First-principles data

r2SCAN+rVV10 shifted to the HSE06 gap predicts that orthorhombic Sr5In2As6 (space group #55) has a refractive index at 589 nm (along a) of 3.53, a refractive index at 589 nm (along b) of 3.57 and a refractive index at 589 nm (along c) of 3.70.
r2SCAN+rVV10 shifted to the HSE06 gap predicts that tetragonal Ba3Sc2S6 (space group #139) has a refractive index at 589 nm (across c) of 2.48 and a refractive index at 589 nm (along c) of 2.39.